* RbCeTeSe (R3m): r2SCAN+rVV10 electric field gradient Vzz at Se -0.21 ×10²¹ V/m², EFG asymmetry (Se) 0.07
* NiRuIrPt (P4mm): r2SCAN calculated band gap including spin-orbit coupling 0.00 eV
* Cs2OsO2Br4 (I4/mmm): r2SCAN+rVV10 shifted to the HSE06 gap n∞ 1.94, ε_inf 3.76, refractive index at a wavelength of 589 nm 2.02, birefringence in the long-wavelength limit 0.077, birefringence (λ = 589 nm) 0.087, constringence 15
* Sc3Rh (Pnma): r2SCAN worst-axis resistivity scaling figure of merit ρ0 × λ 34.5 ×10⁻¹⁶ Ω m²
* Tl2PbS2 (P-3m1): HSE06 calculated direct band gap 0.76 eV, calculated band gap including spin-orbit coupling 0.00 eV
* BiNi2BP2O10 (P21/m): r2SCAN+U shifted to the HSE06 gap direct-transition absorption onset at α = 1 × 10⁴ cm⁻¹ 5.57 eV, calculated absorption edge offset above Eg 0.21 eV, direct-transition absorption onset at α = 10 × 10⁴ cm⁻¹ 6.02 eV, direct contribution to the absorption coefficient at 589 nm 0.00 per μm, ideal PCE at 0.5 μm absorber thickness (direct transitions only) 0.0 %
* Li(H2SO4)3(HSO4) (P1): r2SCAN + SOC spin-splitting energy ΔE (VB) 1 meV, spin splitting of the conduction band 0.00 meV
* BaAg2U2S7 (I4/mmm): r2SCAN+rVV10 DOS at EF 0.14 per eV per atom